DFT results

We ran LAK on r²SCAN geometries on an H atom (neighbours Zn at 1.74 Å (which has 4 O), Zn at 1.79 Å (3 O), Zn at 2.07 Å (4 O); nearest O at 2.46 and 2.54 Å) at interstitial H (charge 0; as H on metal; nearest metals Zn at 1.7 Å, Zn at 1.8 Å, Zn at 2.1 Å, Ga at 3.3 Å and Ga at 3.5 Å) in amorphous GaZnO_x (Ga/Zn = 2/1) (remark: a learned potential made the glass; this form is never the stable one in HSE06) and found that its s-projected atomic spin population (PAW sphere) is 0.110 electrons.

When a neutral Mg atom interacting with a neutral Kr atom in vacuum (lowest-lying state found, measured from the free-atom dissociation limit) is calculated with scalar-relativistic ωB97M-V (remark: not checked against measurements), the interaction potential at an internuclear distance of 3 Å is 0.258 eV, the interaction potential at an internuclear distance of 3.25 Å is 0.124 eV, the interaction potential at an internuclear distance of 3.5 Å is 0.052 eV and the interaction potential at an internuclear distance of 3.75 Å is 0.014 eV.

We ran r²SCAN+rVV10 on the reaction Si-O + NH3 → Si-NH2 + H-O of one molecule with one Si-O bond in amorphous carbon-doped silicon oxide (SiCOH) with a methyl/Si molar ratio of one third (represented by Si30C10O55H30) (at one 1.63 Å bond in a bridge with Si–O–Si angle 151°, chosen for an energetically low product, nearest neighbours 3 O and 1 C for the attacked Si and 2 Si for the leaving O) (remark: this method missed its lab check on reaction energies; the glass is a bond-switching model) and found that its energy of reaction from the separated gas molecule and glass, negative when energetically favored is -0.20 eV.

When a surface Cu atom (bonded to 9 Cu, and to F of the adsorbate; level with the adsorbate-free surface's top heavy atom; one of 7 alike) beside reacted BrF3 (split into Br (on Cu) and 3 × F (on Cu)) on clean Cu(111) surface (surface coverage 1.14 nm⁻²) is calculated with PBEsol ΔSCF on r²SCAN+rVV10 geometries (remark: its lab check passed, but had no case like this; other products may be lower), the Cu 2p3/2 binding energy (referenced to the Fermi level, calibrated to one measured line) is 932.38 eV and the Cu 2p3/2 chemical shift referenced to the substrate's own Cu 2p3/2 line is -0.43 eV.

We ran rev-vdW-DF2 on the reaction Ru(C2H5)(CO)2* → Ru(CO)2* + C2H5* on Ru(10-11) (remark: this method puts whole depositions too far uphill) and found that its reaction energy at infinite separation of the adsorbed species is -0.23 eV.

When the reaction GeH4(g) → GeH3* + H* (dissociative adsorption) at the two atoms of one dimer (bare Ge and bare Ge) on clean Ge(001)-2×1, strained by +1.5% in its plane (2.64 nm² cell) is calculated with r²SCAN+rVV10, the transition-state interatomic distance of the Ge–Ge bond made in the reaction is 2.90 Å, the TS distance between the H and Ge atoms that become bonded is 1.70 Å, the R(Ge-H) in the transition-state geometry, bond broken is 1.81 Å and the lower bound on the imaginary frequency of the transition state is 288 cm^-1.

When an ordered monolayer of the alkyne C14H26 (R-C≡CH → RCC* + ½ H2, R = dodecyl) on bare W(110) surface (molecules packed at 3.54 per nm², 1 to a cell) is calculated with rev-vdW-DF2, the tail gauche bond count is 0 per cell, the mean molecule–substrate bond count is 6 per molecule and the mean C_ads–W_surf bond length is 2.21 Å.

When a neutral Mg atom interacting with a neutral Al atom in vacuum (energetically lowest electronic state obtained) is calculated with scalar-relativistic r²SCAN, the energy of the HOMO with the atoms 0.1 Å apart is -2.48 eV, the energy of the HOMO with the atoms 0.125 Å apart is -2.63 eV, the energy of the HOMO with the atoms 0.15 Å apart is -2.89 eV, the energy of the HOMO with the atoms 0.2 Å apart is -3.55 eV, the energy of the HOMO with the atoms 0.25 Å apart is -4.22 eV and the energy of the HOMO with the atoms 0.3 Å apart is -4.80 eV.

When the ligand transfer F* + Hhfac → hfac* + HF, which hands hfac to a top Y atom (originally bonded to 8 F) on YF3(010) (1.66 nm² cell) is calculated with transition-state theory on RPBE//r²SCAN+rVV10 (remark: r2SCAN+rVV10 missed its lab check on barriers; the products lie above the transition state), the log10(rate/s⁻¹) per free site, from the gas at 1 Torr and 150 °C is -13.3, the log10(rate/s⁻¹) per free site, from the gas at 1 Torr and 250 °C is -10.8 and the log10(rate/s⁻¹) per free site, from the gas at 1 Torr and 350 °C is -9.1.

We ran r²SCAN+rVV10 on r²SCAN geometries on an extra Mg atom in amorphous Ta2O5 (charge +2, Fermi level at mid-gap, mean over cells' lowest sites) (remark: not checked against measurements; a learned potential made the glass) and found that its solution energy relative to bulk Mg is -4.79 eV and its solution energy with a gas-phase Mg atom as reference is -6.61 eV.

We ran B2GP-PLYP-D3(BJ)//ωB97X-D3(BJ) on the Br-loss channel forming AlF2⁻ in DEA to gaseous AlF2Br (remark: not checked against measurements) and found that its thermochemical threshold at 0 K is 2.34 eV.

When oP10-chromium tetraboride (structure optimized with r2SCAN, axes chosen so that b > a > c) is calculated with HSE06 + Boltzmann transport with a constant mean free path (remark: not checked against measurements), the [ρ(B) − ρ(0)]/ρ(0) (orbital, B ⊥ J, mean of three axes, Bλ = 100 T nm) is 2.5 %, the [ρ(B) − ρ(0)]/ρ(0) (orbital, B ⊥ J, mean of three axes, Bλ = 1000 T nm) is 93 %, the ordinary (orbital) longitudinal magnetoresistance averaged over three axes at a field–mean-free-path product of 100 T nm is 0.73 % and the ordinary (orbital) longitudinal magnetoresistance averaged over three axes at a field–mean-free-path product of 1000 T nm is 13 %.

We ran CCSD(T)//ωB97X-D3(BJ) on the gas-phase dissociative ionization e⁻ + ScHCl2 → ScCl2⁺ + H + 2 e⁻ (remark: not checked against measurements) and found that its thermochemical threshold at 0 K is 10.19 eV.

When an O atom (neighbours Ga at 1.97 Å (which has 4 O), Ga at 1.99 Å (4 O), Ga at 2.02 Å (4 O), Zn at 2.20 Å (5 O); 2.43 Å from the defect) at an O vacancy (charge +2; the missing O was bonded to 1 Ga and 2 Zn; nearest metals Zn at 1.9 Å, Ga at 2.1 Å, Zn at 2.6 Å, Zn at 2.8 Å and Zn at 3.3 Å) in non-crystalline InGaZnO4 (spectral broadening 1 eV, measured ZnO peak used as the energy calibration standard) is calculated with LAK with a full core hole on r²SCAN geometries (remark: not checked against measurements; a learned potential made the glass), the σ_peak (O K-edge absorption, 1st of 3 peaks) is 1.49 Mb, the O K-edge XANES peak height (absolute cross section, 2nd of 3 peaks) is 0.64 Mb and the σ_peak (O K-edge XAS, peak 3 of 3) is 0.45 Mb.

When the reaction C2H6* → 2 CH3* on Si/Ti-terminated C54-TiSi2(131) (axes a < b < c) is calculated with harmonic transition-state theory on rev-vdW-DF2 (remark: this method missed its lab check on barriers), the log10 of the forward rate constant in s⁻¹ at 200 °C is -9.4, the log10 of the forward rate constant in s⁻¹ at 300 °C is -5.7, the log10 of the forward rate constant in s⁻¹ at 400 °C is -3.0, the log10 of the reverse reaction rate per site in s⁻¹ at unit coverages and 300 °C is -4.4 and the log10 γ at 300 °C, γ = reaction probability per gas-surface collision is -15.8.

We ran DD-PBE0 on HSE06 geometries on the (F(i) + F(i)) complex in wurtzite gallium nitride (charge -1, spin 1/2, about Cs symmetry, nucleus: N with 3 Ga at 1.90 to 1.96 Å, with the most spin) and found that its isotropic part of the nitrogen-14 hyperfine tensor is 29.5 MHz, its axial part b of the ¹⁴N hyperfine interaction (A∥ = a_iso + 2b) is 39.3 MHz, its ¹⁴N NQCC is 3.88 MHz and its ∫(ρ↑ − ρ↓) dV over the atom's Voronoi cell is 0.792 electrons.